Computed values

Within r²SCAN, Nb2B3 in Cmcm (remark: not checked against measurements) is found to have a ballistic conductance per unit area across the (111) plane of 0.730 ×10¹⁵ S/m² and a direction-averaged specific Sharvin conductance of 0.694 ×10¹⁵ S/m².
Within DD-r²SCAN, a Sb-on-Si substitution (Sb_{Si}) in alpha-quartz SiO2 in No. 154 (lowest-energy structure taken separately for each charge) (remark: the supercell may bias an open shell's anisotropy; not checked against measurements) is found to have a P_min (q = 0), lowest principal value of the elastic dipole tensor Pij (P > 0 for expansion) of -0.4 eV, an intermediate eigenvalue of the elastic dipole tensor in charge state 0 (positive for lattice expansion) of 1.6 eV and a maximum eigenvalue of the elastic dipole tensor Pij for q = 0 (positive = expansive) of 10.2 eV.
Within HSE06, a F-on-N substitution (F_{N}) in wurtzite GaN (charge +1, spin 1/2, about Cs symmetry, nucleus: Ga with 4 N at 1.94 to 1.95 Å, 3.13 Å from the atom with the most spin, mean of 2 alike) (remark: this charge is never the stable one) is found to have an e²qQ/h for ⁶⁹Ga of -3.27 MHz, a ηQ of 0.64, a net spin within the atom's Voronoi cell of 0.009 electrons, a spin-up minus spin-down s occupation in the atom's PAW sphere of 0.003 electrons, a local p-channel spin population (PAW-sphere projection) of 0.004 electrons and a d-orbital spin population in the atom's PAW sphere of 0.002 electrons.
Within LAK on r²SCAN geometries, an O atom (of a hydroxyl; neighbours Ga at 2.00 Å (which has 5 O), In at 2.28 Å (5 O); H at 0.982 Å; 0.98 Å from the defect) at interstitial H (charge +1; as a hydroxyl; nearest metals Ga at 2.4 Å, In at 2.6 Å, Ga at 2.8 Å, Ga at 2.9 Å and Zn at 3.0 Å) in amorphous InGaZnO4 (remark: such values missed their lab check; a learned potential made the glass; includes a lasting rearrangement of the glass) is found to have a ¹⁷O C_Q of 6.50 MHz and an asymmetry parameter η of the electric field gradient tensor of 0.84.